First-principles data

RaPb4S5 (radium lead sulfide) (Immm); r2SCAN+rVV10; CBM effective mass 0.41 m₀
MgZn2Cl6 (magnesium zinc chloride) (Ibam); r2SCAN+rVV10; CBM effective mass 0.47 m₀
Tl2HgSnI4 (thallium mercury tin iodide) (C2/m); r2SCAN+rVV10; CBM effective mass 0.32 m₀
Li2Fe3SnO8 (lithium iron tin oxide) (Cc); r2SCAN+U; CBM effective mass 3.60 m₀
RbTl4I5 (rubidium thallium iodide) (Immm); r2SCAN+rVV10; CBM effective mass 0.56 m₀
TlFeCrF6 (Cc); r2SCAN+U; CBM effective mass 6.20 m₀
Na4Pm3SmS8 (R-3m); r²SCAN; CBM effective mass 0.58 m₀
Cs2AgPuI6 (cesium silver plutonium iodide) (C2/m); r2SCAN+rVV10; CBM effective mass 15.00 m₀
K2ZrSi2O7 (P21/c); r²SCAN; CBM effective mass 2.10 m₀
YTiF7 (yttrium titanium fluoride) (P2_1/c); r²SCAN; CBM effective mass 22.00 m₀
FrLaS2 (francium lanthanum sulfide) (P6_3/mmc); r2SCAN+rVV10; CBM effective mass 0.60 m₀
C7H9LiO9S (P-1); r2SCAN+rVV10; CBM effective mass 7.40 m₀
Rb3TlZn2F8 (rubidium thallium zinc fluoride) (P-3m1); r²SCAN; CBM effective mass 0.74 m₀
formic acid (CH2O2) (Pna2_1); r2SCAN+rVV10; CBM effective mass 3.10 m₀
MgNb4VO12 (P1); r2SCAN+U; CBM effective mass 2.60 m₀
HfSnBr6 (hafnium tin bromide) (P-31c); r2SCAN+rVV10; CBM effective mass 8.80 m₀